[r²SCAN] Y4GaSe3 (I4/mmm): density ρ = 5.61 g cm⁻³, energy relative to competing phases = -8 meV atom⁻¹, atomisation energy per atom = 5.14 eV per atom, DOS at the Fermi level = 0.25 per eV per atom
[r²SCAN] HfTiN2 (P4/mmm, no. 123): density ρ = 9.90 g cm⁻³, energy relative to competing phases = 46 meV atom⁻¹, atomisation energy per atom = 7.04 eV per atom, DOS at the Fermi level = 0.40 per eV per atom
[r²SCAN] LiSr2ScB4O10 (P2_1/c, no. 14): density ρ = 3.57 g cm⁻³, energy relative to competing phases = -3 meV atom⁻¹, atomisation energy per atom = 6.47 eV per atom
[r²SCAN] W3Ni3B2 (P-62m, no. 189): density ρ = 13.89 g cm⁻³, energy relative to competing phases = 153 meV atom⁻¹, atomisation energy per atom = 6.43 eV per atom, DOS at the Fermi level = 0.18 per eV per atom
[r²SCAN] MgPtGe (Pnma, no. 62): density ρ = 9.52 g cm⁻³, energy relative to competing phases = -6 meV atom⁻¹, atomisation energy per atom = 4.40 eV per atom, DOS at the Fermi level = 0.29 per eV per atom
[r²SCAN] Cr2N (dichromium nitride) (P2_1/c, no. 14): density ρ = 6.23 g cm⁻³, energy relative to competing phases = 144 meV atom⁻¹, atomisation energy per atom = 4.35 eV per atom, DOS at the Fermi level = 0.16 per eV per atom; vs expt.: Cr2N (P-31m): density = 6.51 g/cm³ (X-ray density); Cr2N (hexagonal, P-31m): cohesive energy = 4.78 eV per atom (atomization enthalpy at 298 K, thermochemical cycle)
[r²SCAN] Ti3B3N (Cmcm, no. 63): density ρ = 4.79 g cm⁻³, energy relative to competing phases = 20 meV atom⁻¹, atomisation energy per atom = 6.64 eV per atom, DOS at the Fermi level = 0.28 per eV per atom
[r²SCAN] Na4Pd2O (Pmma, no. 51): density ρ = 4.36 g cm⁻³, energy relative to competing phases = 172 meV atom⁻¹, atomisation energy per atom = 2.68 eV per atom, DOS at the Fermi level = 0.31 per eV per atom
[r²SCAN] Co4Be2Ge3 (R-3m, no. 166): density ρ = 7.82 g cm⁻³, energy relative to competing phases = 49 meV atom⁻¹, atomisation energy per atom = 4.34 eV per atom, DOS at the Fermi level = 0.28 per eV per atom
[r2SCAN+rVV10] Cs2NaPt3IrTe6 (R-3m): density ρ = 7.71 g cm⁻³, energy relative to competing phases = 9 meV atom⁻¹, atomisation energy per atom = 4.06 eV per atom
[r2SCAN+U] K2FeGeO4 (C222_1, no. 20): density ρ = 3.56 g cm⁻³, energy relative to competing phases = 27 meV atom⁻¹
[r²SCAN] CaZnAsP (C2/m, no. 12): density ρ = 4.39 g cm⁻³, energy relative to competing phases = 62 meV atom⁻¹, atomisation energy per atom = 3.25 eV per atom, DOS at the Fermi level = 0.01 per eV per atom
[r2SCAN+rVV10] Bi8W7S14 (P3, no. 143): density ρ = 7.84 g cm⁻³, energy relative to competing phases = 46 meV atom⁻¹, atomisation energy per atom = 4.83 eV per atom
[r²SCAN] LiNi4O5 (C2/m, no. 12): density ρ = 6.09 g cm⁻³, energy relative to competing phases = 6 meV atom⁻¹
[r²SCAN] SbAs3O6 (Pc, no. 7): density ρ = 4.17 g cm⁻³, energy relative to competing phases = 10 meV atom⁻¹, atomisation energy per atom = 4.12 eV per atom
[r²SCAN] CoAlSi6 (R-3): density ρ = 3.51 g cm⁻³, energy relative to competing phases = 152 meV atom⁻¹, atomisation energy per atom = 4.55 eV per atom
[r²SCAN] PtGeO4 (P2/m): density ρ = 9.06 g cm⁻³, energy relative to competing phases = 40 meV atom⁻¹, atomisation energy per atom = 4.63 eV per atom
[r²SCAN] PtSnO4 (P2/c, no. 13): density ρ = 9.20 g cm⁻³, energy relative to competing phases = 60 meV atom⁻¹, atomisation energy per atom = 4.57 eV per atom
[r²SCAN] DyMgB4 (Cmmm, no. 65): density ρ = 5.92 g cm⁻³, energy relative to competing phases = 88 meV atom⁻¹, DOS at the Fermi level = 0.14 per eV per atom
[r²SCAN] Bi3ScO7 (C222_1, no. 20): density ρ = 8.35 g cm⁻³, energy relative to competing phases = 91 meV atom⁻¹, atomisation energy per atom = 4.48 eV per atom, DOS at the Fermi level = 0.07 per eV per atom
[r²SCAN] Lu3Pt4 (R-3, no. 148): density ρ = 15.98 g cm⁻³, energy relative to competing phases = -4 meV atom⁻¹, atomisation energy per atom = 6.39 eV per atom, DOS at the Fermi level = 0.33 per eV per atom
[r²SCAN] ThCuSi (P6_3/mmc, no. 194): density ρ = 8.85 g cm⁻³, energy relative to competing phases = -58 meV atom⁻¹, atomisation energy per atom = 5.52 eV per atom, DOS at the Fermi level = 0.80 per eV per atom
[r²SCAN] SrNbO3 (I4/mcm, no. 140): density ρ = 5.79 g cm⁻³, energy relative to competing phases = 1 meV atom⁻¹, atomisation energy per atom = 6.44 eV per atom, DOS at the Fermi level = 0.25 per eV per atom
[r²SCAN] LiLaMg2 (Cmcm, no. 63): density ρ = 3.08 g cm⁻³, energy relative to competing phases = 68 meV atom⁻¹, atomisation energy per atom = 2.28 eV per atom, DOS at the Fermi level = 0.63 per eV per atom
[r²SCAN] CaSc2Se3 (P-3m1, no. 164): density ρ = 4.61 g cm⁻³, energy relative to competing phases = 33 meV atom⁻¹, atomisation energy per atom = 4.92 eV per atom, DOS at the Fermi level = 0.37 per eV per atom
[r2SCAN+rVV10] LiGaGeSi4As2 (P3m1, no. 156): density ρ = 3.66 g cm⁻³, energy relative to competing phases = 67 meV atom⁻¹, atomisation energy per atom = 3.97 eV per atom
[r²SCAN] Co3Ga3O8 (P4_332, no. 212): density ρ = 6.05 g cm⁻³, energy relative to competing phases = 3 meV atom⁻¹, atomisation energy per atom = 4.96 eV per atom
[r2SCAN+D4] ZrO(SeO3) (Pnma): density ρ = 4.36 g cm⁻³, energy relative to competing phases = 15 meV atom⁻¹
[vdW-DF-cx] Re2Os (R3m, no. 160): density ρ = 21.62 g cm⁻³, energy relative to competing phases = 53 meV atom⁻¹, DOS at the Fermi level = 0.83 per eV per atom
[r²SCAN] CuSi2 (Fm-3m, no. 225): density ρ = 4.51 g cm⁻³, energy relative to competing phases = 289 meV atom⁻¹, atomisation energy per atom = 4.16 eV per atom, DOS at the Fermi level = 0.31 per eV per atom
[r²SCAN] TlPb6BiNiSi6O21 (R3c): density ρ = 6.91 g cm⁻³, energy relative to competing phases = 25 meV atom⁻¹, atomisation energy per atom = 5.30 eV per atom
[r²SCAN] Ga2TaNb3O12 (Cmm2): density ρ = 6.55 g cm⁻³, atomisation energy per atom = 6.39 eV per atom